Computed values

DFT-PBEsol gives Cd$_2$P$_3$I(0 0 1) surface (#15) (14.7 Å slab) a surface energy of 0.74 J/m^2. SevenNet-0 (machine-learned potential) predicts that Zn$_3$HgS$_2$Te$_2$ (#156) has a volume per atom of 26.7 Å³/atom. DFT-PBEsol gives Hf$_3$Ti (#44) (remark: doubtful: it includes the strain energy of another functional's geometry) a ΔE$_{mix}$ vs. P63/mmc Hf and P63/mmc Ti of 27.27 meV/atom. DFT-PBE gives Cs$_2$PbGeIBr$_5$ (#107) an electron effective mass of 0.16 m0. HSE06@PBE predicts that CdMgTe$_2$(11-20) surface (#156) (9.3 Å slab) has an electron affinity χ of 3.44 eV. DFT-r2SCAN predicts that a substitutional oxygen impurity at the nitrogen site (O$_\text{N}$) in MoN (#194) (1-in-16 replacement) has a DOS near E$_F$ (about ±0.4 eV) of 0.423 states/eV per atom. DFT-r2SCAN predicts that ZrScHg$_6$ (#187) has a formation energy of -0.20 eV per atom. SevenNet-0 (machine-learned potential) predicts that the (001) surface of MnP-type NiSi (Pnma) (5.6 Å film) has a surface energy of 1.38 J/m^2. vdW-DF-cx gives a nanosheet of In$_2$SeS (#8) (N = 2 layers) (remark: doubtful) an ionisation energy of 5.80 eV. DFT-PBEsol gives Sr$_2$HfTiO$_6$ (#87) (remark: doubtful) an electron effective mass of 0.78 m0. MACE-MPA-0 (machine-learned potential) gives Ti$_2$CN(11-20) surface (#166) (7.5 Å slab) a surface energy of 3.18 J/m^2. DFT-PBEsol predicts that NbMo(0 1 0) surface (#65) (9.1 Å slab) has a nearest-neighbor distance averaged over all atoms of 2.706 Å, a geometric slab thickness excluding atomic radii of 6.822 Å and a smallest interatomic separation of 2.660 Å.